Calculated properties

When Hf₃Sn₂ (P4/mbm, No. 127) is calculated with optB88-vdW, the compression modulus is 108 GPa.

When MgSe₂Te₂Zn₃ (Cmmm, No. 65) is calculated with BEEF-vdW, the average volume per atom is 23.2 Å³ per atom.

We ran HSE12s on As₈Ga₃In₅ (C2/m, No. 12) (remark: doubtful) and found that its density of electronic states g(E) within roughly 0.4 eV on either side of the Fermi level is 0.400 states/eV per atom.

When C₄H₈N₂O₂Se (P-1, No. 2) (uniaxial [010] strain of +3%, laterally clamped) is calculated with LDA, the directionally averaged hole effective mass (harmonic mean) is 4.270 m_e.

When Cs₂F₆LaNa (I4/m, No. 87) (same cell size and shape as Rb₂NaLaF₆) is calculated with r²SCAN, the computed minimum direct band gap is 7.852 eV.

We ran GGA-PBEsol on MnIr4Al5 (P4/mmm) and found that its calculated density is 12.14 g/cm³, its mean nearest-neighbour distance is 2.556 angstrom, its unit cell dimension a is 2.966 angstrom, its cell length c is 14.91 angstrom and its ⟨d⟩ from the Ir site to its 8 NNs is 2.588 angstrom.

When Bi₃In₃SSe₇ (R3m, No. 160) (biaxially strained by +1.5% in the (11-20) plane) is calculated with PET-MAD-S 1.6 (machine-learned potential), the average volume per atom is 30.8 Å³ per atom.

When Rb2HgSe2 (C2/m) is calculated with PBEsol+D3 (remark: doubtful: it includes the strain energy of another functional's geometry), the formation enthalpy is -0.82 eV atom⁻¹.

We ran r²SCAN on CaLa2PbO6 (R-3) and found that its formation enthalpy is -2.85 eV atom⁻¹.

When Mg₄O₅V (I4/m, No. 87) (↑↑↓) is calculated with HSE, the computed E_g is 2.94 eV.

We ran r²SCAN on Ag₄Cu₁₀NiPt (Pm, No. 6) (under uniaxial strain of -1.5% in the [001] direction) and found that its density of electronic states g(E) within roughly 0.4 eV on either side of the Fermi level is 0.371 states/eV per atom, its energy relative to the unstrained structure is 1.662 meV/atom and its σ (uniaxial, tension positive) is -2.664 GPa.

We ran PBEsol+DMFT on CoH₆KPb (Cm, No. 8) and found that its computed E_g is 1.35 eV.